wurtzite BP (10-10), 11.0 Å film by GGA-PBE → conduction band minimum below the vacuum level 4.5 eV
Cd2ZnTe3 (Imm2), (010) surface, 20.2 Å film by PET-OMAD-S (machine-learned potential) → surface energy σ 0.3 J/m²
B6As (R-3m), (10-11) surface, 9.7 Å film by GGA-PBE → E<sub>vac</sub> − E<sub>VBM</sub> 5.4 eV
alpha-quartz GeO2 (P3121), (0001) surface, 5.8 Å film by GGA-PBE → theoretical smallest direct gap 2.059 eV [experimental value: bulk GeO2 (hexagonal, quartz type, P3121): band gap 6.6 eV]
monoclinic In<sub>2</sub>GaAs<sub>3</sub> (Cc) by LAK → m<sub>h</sub>* (harmonic average over directions) 0.118 m₀
rhombohedral InBP<sub>2</sub> (11-20) (R3m), 5.4 Å film by GGA-PBE → conduction band minimum below the vacuum level 4.0 eV
trigonal ordered CdSe<sub>0.375</sub>S<sub>0.125</sub>Te<sub>0.5</sub> (P3m1) by Stillinger-Weber (force field) → c<sub>44</sub> 23.24 GPa, frequency of the highest optical mode at Γ in the computed cell 331.7 1/cm, energy relative to the composition-weighted average of Cd<sub>2</sub>SeTe and Cd<sub>2</sub>STe in their P3m1 forms 0.094 meV atom⁻¹, Poisson's ratio from the Hill-averaged bulk and shear moduli 0.279, polycrystalline P-wave velocity 3.753 km s⁻¹, shear sound speed (polycrystalline) 2.078 km s⁻¹
tetragonal ordered CdTe<sub>0.5</sub>Se<sub>0.5</sub> (P-4m2) by GGA-PBE → compression modulus 42 GPa
Mn12Si3Ge (Pm-3m) by GGA-PBEsol (remark: doubtful) → enthalpy of formation -0.3 eV/atom
orthorhombic ordered Ga<sub>0.5</sub>Al<sub>0.5</sub>N (100) (Pmn2<sub>1</sub>), 9.5 Å film by GGA-PBE → conduction band minimum below the vacuum level 3.5 eV
orthorhombic perovskite SrHfO<sub>3</sub> (Pnma), Hf-site Sc, 1 in 8 by GGA-PBEsol (remark: doubtful: the moment doesn't fit the electron count, so bands are partly filled on this k-mesh) → net magnetic moment of the simulation cell (spin only) 0.821 μ_B, highest spin magnetic moment among all atomic sites 0.072 μ_B
orthorhombic NbMoS<sub>4</sub> (Pmma), isolated sheet, 2 layers by PBE+D3(BJ) → mean distance to the closest neighbouring atom 2.418 Å, separation of the outermost nuclei along the surface normal 9.118 Å, mean interlayer distance 5.978 Å
hexagonal Zr<sub>3</sub>Ru<sub>3</sub>VSi<sub>2</sub> (10-10) (P-62m), 17.2 Å film by r²SCAN (remark: doubtful: it includes the strain energy of another functional's geometry) → surface energy σ 2.7 J/m²
trigonal CdHgZnS<sub>3</sub> (P3m1), neutral missing Cd atom (site 2 of 2), 36-atom cell by GGA-PBE (remark: doubtful: the moment doesn't fit the electron count, so bands are partly filled on this k-mesh) → net magnetic moment of the simulation cell (spin only) 1.544 μ_B, highest spin magnetic moment among all atomic sites 0.191 μ_B
rhombohedral ordered TiPtGe<sub>0.5</sub>Si<sub>0.5</sub> (R3m) by GGA-PBEsol → compression modulus 173 GPa
tetragonal ordered Ge<sub>2.5</sub>Si<sub>0.5</sub>N<sub>4</sub> (I-4) by GGA-PBE (remark: doubtful) → enthalpy of formation -0.1 eV/atom